Calculated properties

NiBO3 in R-3c by DFT (r2SCAN) -> spin wave stiffness 571 meV Å², exchange stiffness 5.4 pJ/m